DFT results

SCC-DFTB (tight binding) predicts that lonsdaleite (C) (P63/mmc) (+1% biaxial strain in the (0001) plane) has a wavenumber of the lowest-lying optical phonon at the Brillouin zone centre (negative if imaginary) of 569.0 cm-1.
r2SCAN predicts that a 2D form of Fe1 H2 O2 (isotropic in-plane strain of -0.5%) has a wavenumber of the lowest-lying optical phonon at the Brillouin zone centre (negative if imaginary) of 236.8 cm-1.
PBEsol gives antifluorite dipotassium selenide ((001)-plane biaxial strain: +3%) a wavenumber of the lowest-lying optical phonon at the Brillouin zone centre (negative if imaginary) of 109.2 cm-1, an orientationally averaged electronic relative permittivity εr,∞ of 3.361, a directionally averaged long-wavelength refractive index of 1.833 and an extraordinary minus ordinary refractive index of -0.001.
CHGNet 0.3.0 (machine-learned potential) gives tetragonal ordered In0.5Ga0.5Te (I4/mcm, No. 140) a wavenumber of the lowest-lying optical phonon at the Brillouin zone centre (negative if imaginary) of -36.64 cm-1.